DFT (r2SCAN) predicts that the Sc$_6$Ni$_8$Rh$_8$Si$_7$(111) surface [Fm$\bar{3}$m] (spin-restricted) has a specific surface energy of 1.9 J/m^2.
DFT (r2SCAN) predicts that the D03 Fe$_3$Ge(331) surface (remark: perhaps lowered by a distortion) has a specific surface energy of 1.7 J/m^2.
DFT (r2SCAN) predicts that the (101) surface of FePdP [Pnma] has a specific surface energy of 1.3 J/m^2.
r2SCAN+rVV10 gives the CuGa$_3$P$_2$S$_2$(001) surface [P$\bar{4}$m2] a specific surface energy of 0.6 J/m^2.
DFT (r2SCAN) predicts that the (01-11) surface of Ni2Pd2Au [P-3m1] has a specific surface energy of 1.4 J/m^2.
DFT (r2SCAN) gives the (001) surface of K2Ba3Nb2Re2O13 [Amm2] a specific surface energy of 0.3 J/m^2.
DFT (r2SCAN) gives the Pr$_4$Mn$_8$GeSi$_3$C$_4$(211) surface [Pmm2] a specific surface energy of 1.3 J/m^2.
DFT (r2SCAN) gives the (110) surface of Heusler Co2TiSn [Fm-3m] a specific surface energy of 2.0 J/m^2.
DFT (r2SCAN) predicts that the (10-13) surface of Ca2ScS3 [P-3m1] has a specific surface energy of 0.8 J/m^2.
DFT (r2SCAN) predicts that the (011) surface of Cs3LiGe4 [Pnma] (remark: perhaps lowered by a distortion) has a specific surface energy of 0.3 J/m^2.
DFT (r2SCAN) gives the Cr$_2$GaN(10$\bar{1}$1) surface [P6$_3$/mmc] a specific surface energy of 1.6 J/m^2.
r2SCAN+rVV10 gives the KNaHgSn(10$\bar{2}$) surface [P2$_1$/m] a specific surface energy of 0.5 J/m^2.
r2SCAN+rVV10 gives the MgHg$_7$Te$_8$(118) surface [P$\bar{4}$m2] a specific surface energy of 0.3 J/m^2.
DFT (r2SCAN) predicts that the K$_2$GeSiB$_6$(01$\bar{1}$8) surface [R3m] (remark: may be polar) has a specific surface energy of 1.3 J/m^2.
DFT (r2SCAN) gives the (01-12) surface of Li2NbN2F [P-3m1] a specific surface energy of 0.7 J/m^2.
r2SCAN+rVV10 predicts that the LaSbS(10$\bar{1}$) surface [P2$_1$/m] has a specific surface energy of 0.8 J/m^2.
DFT (r2SCAN) gives the (100) surface of Ti2CrAl5 [P4/mmm] a specific surface energy of 1.7 J/m^2.
DFT (PBEsol) predicts that the Fe$_4$Co$_3$Ni(211) surface [Im$\bar{3}$m] has a specific surface energy of 2.8 J/m^2.
DFT (r2SCAN) predicts that the LuFe$_4$As$_2$(211) surface [P4$_2$/mnm] has a specific surface energy of 1.3 J/m^2.
r2SCAN+rVV10 predicts that the BeVS$_3$(010) surface [C222$_1$] has a specific surface energy of 0.2 J/m^2.
DFT (r2SCAN) predicts that the (11-23) surface of Hf3O [R-3c] has a specific surface energy of 2.0 J/m^2.
DFT (r2SCAN) gives the Mn$_2$Rh$_4$SnGe(112) surface [P4/mmm] a specific surface energy of 1.5 J/m^2.
r2SCAN+rVV10 predicts that the KNO(011) surface [Imm2] (remark: perhaps lowered by a distortion) has a specific surface energy of 0.2 J/m^2.
r2SCAN+rVV10 predicts that the (01-14) surface of Y3Zr2N4 [P-3m1] has a specific surface energy of 1.5 J/m^2.
DFT (r2SCAN) gives the SrLa$_3$Y$_3$HfO$_{12}$(010) surface [P1] a specific surface energy of 1.3 J/m^2.
r2SCAN+rVV10 predicts that the Na$_2$Sn$_2$Se$_3$(110) surface [C2/c] has a specific surface energy of 0.3 J/m^2.
DFT (r2SCAN) gives the SrCoGe(100) surface [I4$_1$md] a specific surface energy of 1.0 J/m^2.
DFT (r2SCAN) predicts that the Mn$_4$Ni(210) surface [I4/m] has a specific surface energy of 1.7 J/m^2.
DFT (PBEsol) predicts that the (111) surface of MoMn [Fd-3m] has a specific surface energy of 3.3 J/m^2.
DFT (r2SCAN) gives the (101) surface of NiPd2 [Immm] a specific surface energy of 1.6 J/m^2.
DFT (r2SCAN) predicts that the Fe$_2$CoIr$_3$(511) surface [Cmmm] has a specific surface energy of 2.7 J/m^2.
r2SCAN+rVV10 predicts that the (010) surface of LiInI4 [P21/c] has a specific surface energy of 0.1 J/m^2.